{"compound": "Pt3Al", "space_group": "P4/mbm", "system": "Y substituting for Pt (site 2 of 3), 1 in 24", "method": "DFT-PBEsol", "density of electronic states g(E) within roughly 0.4 eV on either side of the Fermi level [states/eV per atom]": 0.444}
{"compound": "TaIrSi", "space_group": "Pnma, orthorhombic", "method": "optB86b-vdW", "density of electronic states g(E) within roughly 0.4 eV on either side of the Fermi level [states/eV per atom]": 0.317}
{"compound": "BaCa2ScTi2O9", "space_group": "P-3m1, trigonal", "method": "rMS-RPBEl", "density of electronic states g(E) within roughly 0.4 eV on either side of the Fermi level [states/eV per atom]": 0.425}
{"compound": "ScCoCuSn", "space_group": "F-43m, cubic", "system": "neutral antisite cobalt on the scandium sublattice (Co_Sc), 32-atom cell", "method": "DFT-HSE06", "density of electronic states g(E) within roughly 0.4 eV on either side of the Fermi level [states/eV per atom]": 0.307, "spin polarization around the Fermi energy [%]": -26.79, "total magnetic moment per cell [μB]": 16.05, "largest atomic spin magnetic moment [μB]": 2.100}
{"compound": "fluorite-type AuIn2", "system": "bismuth at the indium position (Bi_In), 1 in 16", "method": "HSE12s", "density of electronic states g(E) within roughly 0.4 eV on either side of the Fermi level [states/eV per atom]": 0.309}
{"compound": "Sc3Au4", "space_group": "I4/mmm", "method": "DFT-r2SCAN", "remark": "doubtful: the average over energy may be far from the value at the Fermi level itself, and can even change the other way", "density of electronic states g(E) within roughly 0.4 eV on either side of the Fermi level [states/eV per atom]": 0.661}
{"compound": "TiCu7Al5", "space_group": "C2", "method": "DFT-HSE06", "density of electronic states g(E) within roughly 0.4 eV on either side of the Fermi level [states/eV per atom]": 0.255}
{"compound": "ordered Hf0.5Zr0.5SeTe", "space_group": "P3m1, trigonal", "system": "niobium at the zirconium position (Nb_Zr) (site 1 of 2), 1 in 6", "method": "rVV10", "density of electronic states g(E) within roughly 0.4 eV on either side of the Fermi level [states/eV per atom]": 0.360}
{"compound": "Ca2RhNi3Sb4", "space_group": "C222, orthorhombic", "system": "palladium at the nickel position (Pd_Ni) (4-fold site), 1 in 9", "method": "DFT-PBEsol", "density of electronic states g(E) within roughly 0.4 eV on either side of the Fermi level [states/eV per atom]": 0.577}
{"compound": "YTi2Rh2", "space_group": "I4/mmm, tetragonal", "system": "neutral vacancy on the yttrium sublattice (V_Y), 25-atom cell", "method": "DFT-r2SCAN", "density of electronic states g(E) within roughly 0.4 eV on either side of the Fermi level [states/eV per atom]": 0.840}
{"compound": "Ta2Nb3VC3", "space_group": "P3m1, trigonal", "system": "chromium at the vanadium position (Cr_V), 1 in 4", "method": "WC", "density of electronic states g(E) within roughly 0.4 eV on either side of the Fermi level [states/eV per atom]": 0.478}
{"compound": "Sr2Pd4GeBi3", "space_group": "P-4m2, tetragonal", "system": "neutral vacancy on the palladium sublattice (V_Pd) (site 2 of 3), 30-atom cell", "method": "MS-B86bl", "density of electronic states g(E) within roughly 0.4 eV on either side of the Fermi level [states/eV per atom]": 0.518}
{"compound": "CaCu3O4", "space_group": "Cmmm", "system": "K substituting for Ca, 1 in 4", "method": "DFT-PBEsol", "density of electronic states g(E) within roughly 0.4 eV on either side of the Fermi level [states/eV per atom]": 0.363, "spin polarization around the Fermi energy [%]": 5.63, "total magnetic moment per cell [μB]": 1.568, "largest atomic spin magnetic moment [μB]": 0.213}
{"compound": "RuCuAl2", "space_group": "Fm-3m, cubic", "method": "SOGGA", "density of electronic states g(E) within roughly 0.4 eV on either side of the Fermi level [states/eV per atom]": 0.417}
{"compound": "Zr5GaSn2", "space_group": "I4/mcm", "method": "DFT-HSE06", "density of electronic states g(E) within roughly 0.4 eV on either side of the Fermi level [states/eV per atom]": 0.717}
{"compound": "La2NiAu3Ge4", "space_group": "P-4m2, tetragonal", "system": "neutral vacancy on the germanium sublattice (V_Ge) (site 2 of 3), 30-atom cell", "method": "DFT-HSE06", "density of electronic states g(E) within roughly 0.4 eV on either side of the Fermi level [states/eV per atom]": 0.388}
{"compound": "Ru4Co7Ni", "space_group": "P3m1, trigonal", "system": "platinum at the ruthenium position (Pt_Ru) (site 4 of 4), 8.33% Pt", "method": "DFT-r2SCAN", "density of electronic states g(E) within roughly 0.4 eV on either side of the Fermi level [states/eV per atom]": 0.959, "spin polarization around the Fermi energy [%]": -25.88, "total magnetic moment per cell [μB]": 38.34, "largest atomic spin magnetic moment [μB]": 1.914}
{"compound": "SrAg8Ga4", "space_group": "P-1, triclinic", "method": "DFT-PBEsol", "density of electronic states g(E) within roughly 0.4 eV on either side of the Fermi level [states/eV per atom]": 0.303}
{"compound": "La2Au3AgAl4", "space_group": "P-4m2, tetragonal", "system": "neutral vacancy on the lanthanum sublattice (V_La), 30-atom cell", "method": "DFT-HSE06", "density of electronic states g(E) within roughly 0.4 eV on either side of the Fermi level [states/eV per atom]": 0.425}
{"compound": "Au3Al2", "space_group": "Pnma, orthorhombic", "method": "r2SCAN+SOC", "density of electronic states g(E) within roughly 0.4 eV on either side of the Fermi level [states/eV per atom]": 0.221}
{"compound": "AuCu2Sn", "space_group": "Amm2, orthorhombic", "system": "lithium at the copper position (Li_Cu) (site 2 of 3), 12.5% Li", "method": "DFT-r2SCAN", "density of electronic states g(E) within roughly 0.4 eV on either side of the Fermi level [states/eV per atom]": 0.275}
{"compound": "ordered W0.75Mo0.25Ge0.5Si1.5", "space_group": "Pm, monoclinic", "system": "neutral vacancy on the silicon sublattice (V_Si) (next to 1 Mo, 5 Si and 4 W), 24-atom cell", "method": "DFT-PBEsol", "density of electronic states g(E) within roughly 0.4 eV on either side of the Fermi level [states/eV per atom]": 0.373}
{"compound": "HfNi2Si2", "space_group": "I4/mmm, tetragonal", "system": "arsenic at the silicon position (As_Si), 1 in 18", "method": "r2SCAN+rVV10", "density of electronic states g(E) within roughly 0.4 eV on either side of the Fermi level [states/eV per atom]": 0.491}
{"compound": "ordered BaYSb0.5As0.5", "space_group": "Cmcm, orthorhombic", "method": "M11-L", "density of electronic states g(E) within roughly 0.4 eV on either side of the Fermi level [states/eV per atom]": 1.293}